{"formula": "(101)-oriented alpha-cristobalite SiO2 with a silanol number of 4.9 OH/nm2 (all single silanols)", "case": "reaction Mg-O-H* + SiH3(NiPr2) → Mg-O-SiH3* + HNiPr2 (next cycle's ligand exchange; following O-H* + MgCp2 → O-Mg(C5H5)* + CpH and then O-Mg(C5H5)* + H2O → O-Mg(OH)* + CpH; the grafted Mg is bonded to two O and one OH of the surface), periodic cell with a 1.63 nm² cross section", "xc": "r2SCAN+rVV10", "remark": "the reference surface relaxed to a lower form; the starting fragment isn't quite the equation's; the surface rearranged as it relaxed", "new Si-O bond length in the product [Å]": 1.68}
{"formula": "Si(100)-(2×1), with one OH and one H on each dimer, and every OH on the same side of the row", "case": "reaction O-H* + O-SiH2(NEt2)* → (O)2SiH2* + HNEt2 (later ligand exchange; following O-H* + SiH2(NEt2)2 → O-SiH2(NEt2)* + HNEt2; the grafted Si is bonded to one O of the surface), 1.18 nm² cell", "xc": "r2SCAN+rVV10", "remark": "may be largely strain", "new Si-O bond length in the product [Å]": 1.65}